Computed values

DFT-HSE06 gives the (110) surface of TaCoCuAl (F-43m) (4.2 Å film) a VBM depth below vacuum of 4.74 eV.
rVV10 gives the InAl4As3Sb2(010) surface (Cm, No. 8) (t_film = 8.4 Å) a VBM depth below vacuum of 5.19 eV.
DFT-HSE06 gives a (11-20)-oriented film of TlCdInBr6 (thickness ≈ 10 Å, I substituted for the outermost Br) a VBM depth below vacuum of 7.14 eV.
DFT (LDA) gives a sheet of GeTe a VBM depth below vacuum of 4.70 eV.
DFT-PBEsol gives the ordered Cd0.4Zn0.6S(010) surface (Cm, No. 8) (t_film = 3.9 Å) a VBM depth below vacuum of 6.04 eV.
SOGGA predicts that a sheet of LaAt3 has a VBM depth below vacuum of 5.44 eV.
DFT-r2SCAN predicts that the YScCSe(11-20) surface (R3m, No. 160) (t_film = 7.1 Å) has a VBM depth below vacuum of 3.95 eV.
DFT-PBEsol gives the orthorhombic CsAgCl2(001) surface (t_film = 8.3 Å) a VBM depth below vacuum of 5.41 eV.
HLE17 gives a sheet of SiAsS (P-1) (1 layer) a VBM depth below vacuum of 6.93 eV.
N12-SX predicts that the (100) surface of Cs2MgSnTe4 (I-42m) (4.5 Å film) has a VBM depth below vacuum of 5.48 eV.
DFT-PBEsol predicts that the Cu2GeSSe2(100) surface (Cmc21, No. 36) (t_film = 5.8 Å) has a VBM depth below vacuum of 5.10 eV.
HSE06+D3(BJ) gives a free-standing 2D crystal of ThSe2Cl2 (C2/m, No. 12) (2-layer slab) a VBM depth below vacuum of 6.41 eV.